{"formula": "La3Bi2Te", "sg": "Immm, no. 71", "xc": "r2SCAN+SOC", "mean density of states in a window of roughly ±0.4 eV centred on EF [states/eV per atom]": 0.412}
{"formula": "AuSn", "sg": "Pnma, no. 62", "xc": "r2SCAN meta-GGA", "mean density of states in a window of roughly ±0.4 eV centred on EF [states/eV per atom]": 0.405}
{"formula": "CrRu5", "sg": "Cm, no. 8", "case": "neutral Cr_Ru (site 1 of 5), 36 atoms/cell", "xc": "r2SCAN+rVV10", "mean density of states in a window of roughly ±0.4 eV centred on EF [states/eV per atom]": 0.893}
{"formula": "Nb3WAl2C2", "sg": "P3m1, no. 156", "xc": "HSE06 hybrid DFT", "mean density of states in a window of roughly ±0.4 eV centred on EF [states/eV per atom]": 0.288}